{"formula": "MgTiV4O9", "sg": "P-3", "case": "(0001) surface", "xc": "r2SCAN", "WF [eV]": 3.64}
{"formula": "Be1 Li2 O2", "sg": "Pna2_1, no. 33", "xc": "r2SCAN", "calculated density [g/cc]": 2.45, "energy relative to competing phases [meV atom⁻¹]": 73, "cohesive energy (E_coh) [eV/atom]": 4.84}